Calculated properties

At the r2SCAN+rVV10 shifted to the HSE06 gap level, RbPrIn₂Br₆ [R3] shows a RI (long-wavelength limit) of 1.97, an electronic contribution to the dielectric constant of 3.88, a real part of the complex refractive index at 589 nm of 2.06, a double refraction at long wavelengths of 0.033, a birefringence (λ = 589 nm) of 0.042 and a ν_d of 15. At the r2SCAN shifted to the HSE06 gap level, CaIn2Si2O8 [P21/c] shows a RI (long-wavelength limit) of 1.66, an electronic contribution to the dielectric constant of 2.76, a real part of the complex refractive index at 589 nm of 1.68, a double refraction at long wavelengths of 0.037, a birefringence (λ = 589 nm) of 0.039 and a ν_d of 49. According to r2SCAN shifted to the HSE06 gap, Rb₂TlAsF₆ [R3] has a RI (long-wavelength limit) of 1.62, an electronic contribution to the dielectric constant of 2.64, a real part of the complex refractive index at 589 nm of 1.65, a double refraction at long wavelengths of 0.030, a birefringence (λ = 589 nm) of 0.035 and a ν_d of 33. According to r2SCAN+U shifted to the HSE06 gap, LiAgMnCl6 [P-31c] has a RI (long-wavelength limit) of 3.01, an electronic contribution to the dielectric constant of 9.07, a real part of the complex refractive index at 589 nm of 1.39, a double refraction at long wavelengths of 0.138, a birefringence (λ = 589 nm) of 0.455 and an absorption threshold for vertical transitions at α = 1 μm⁻¹ of 1.01 eV. At the r2SCAN+rVV10 shifted to the HSE06 gap level, Bi₄Sb₂S₉ [C2/c] shows a RI (long-wavelength limit) of 3.16, an electronic contribution to the dielectric constant of 9.96, a real part of the complex refractive index at 589 nm of 3.78, a double refraction at long wavelengths of 0.213, a birefringence (λ = 589 nm) of 0.458 and an absorption threshold for vertical transitions at α = 1 μm⁻¹ of 2.32 eV. According to r2SCAN shifted to the HSE06 gap, RuAs4 [P21/c] has a RI (long-wavelength limit) of 4.34, an electronic contribution to the dielectric constant of 18.8, a real part of the complex refractive index at 589 nm of 4.91, a double refraction at long wavelengths of 0.335, a birefringence (λ = 589 nm) of 0.428 and an absorption threshold for vertical transitions at α = 1 μm⁻¹ of 0.96 eV. At the r2SCAN+rVV10 shifted to the HSE06 gap level, C22H24CdCl2N8O2S2 [P-1] shows a RI (long-wavelength limit) of 1.83, an electronic contribution to the dielectric constant of 3.36, a real part of the complex refractive index at 589 nm of 1.89, a double refraction at long wavelengths of 0.408, a birefringence (λ = 589 nm) of 0.479 and a ν_d of 20. At the r2SCAN+rVV10 shifted to the HSE06 gap level, C₁₄H₁₄Br₄O₅ [P1̄] shows a RI (long-wavelength limit) of 1.80, an electronic contribution to the dielectric constant of 3.24, a real part of the complex refractive index at 589 nm of 1.84, a double refraction at long wavelengths of 0.359, a birefringence (λ = 589 nm) of 0.401 and a ν_d of 24. At the r2SCAN+rVV10 shifted to the HSE06 gap level, In₅AtBr₄ [C2/m] shows a RI (long-wavelength limit) of 2.83, an electronic contribution to the dielectric constant of 7.98, a real part of the complex refractive index at 589 nm of 3.49, a double refraction at long wavelengths of 0.158, a birefringence (λ = 589 nm) of 0.410 and an absorption threshold for vertical transitions at α = 1 μm⁻¹ of 1.37 eV. At the r2SCAN+U shifted to the HSE06 gap level, Li4PbFeO6 [C2] shows a RI (long-wavelength limit) of 2.25, an electronic contribution to the dielectric constant of 5.08, a real part of the complex refractive index at 589 nm of 2.22, a double refraction at long wavelengths of 0.269, a birefringence (λ = 589 nm) of 0.704 and an absorption threshold for vertical transitions at α = 1 μm⁻¹ of 1.84 eV. According to r2SCAN shifted to the HSE06 gap, Eu3BiV4O16 [C222] has a RI (long-wavelength limit) of 2.03, an electronic contribution to the dielectric constant of 4.11, a real part of the complex refractive index at 589 nm of 2.09, a double refraction at long wavelengths of 0.201, a birefringence (λ = 589 nm) of 0.240 and a ν_d of 19. At the r2SCAN+rVV10 shifted to the HSE06 gap level, C₁₃H₉BrN₂O₂ [P2₁] shows a RI (long-wavelength limit) of 2.03, an electronic contribution to the dielectric constant of 4.12, a real part of the complex refractive index at 589 nm of 2.24, a double refraction at long wavelengths of 0.780, a birefringence (λ = 589 nm) of 1.086 and a ν_d of 4.5.